Calculated properties

Al₅Mn₂ (space group C2/m, No. 12) was studied in r²SCAN (remark: metallic, and in good metals electrons carry most of the heat), where its bulk over shear modulus equals 1.30, its longitudinal sound speed equals 6.76 km/s, its transverse sound speed equals 4.17 km/s, its mean sound speed equals 4.60 km/s, its Debye temperature equals 561 K and its minimum lattice thermal conductivity equals 1.4 W/(m K).